Within HSE06 ΔSCF on r2SCAN+rVV10 geometries, a Co atom (in C11H10Co2O5; bonded to 4 C and Co, and to O of the surface) of the adsorbed product of the step CCTBA → CO* + C11H10Co2O5* (CCTBA dissociates at its Co-C bond) on clean α-Al2O3(0001) (coverage 0.73 per nm²) (remark: not checked against measurements; the product may have lower forms; less sure for a transition metal in a compound) is found to have a core-level Co 2p3/2 binding-energy shift (relative to Co bonded to 5 C and Co in gaseous CCTBA) of -1.10 eV. interstitially incorporated K in amorphous Mo2C (relaxed from the largest voids, mean over sites) was studied in r2SCAN (remark: a learned potential made the glass), where its net Bader charge on K in the relaxed resting position equals 0.57 e, its V_Bader(K) at the energy minimum equals 13.3 Å^3, its K magnetic moment at the energy minimum equals 0 μB and its equilibrium distance between K and the closest atom equals 2.48 Å.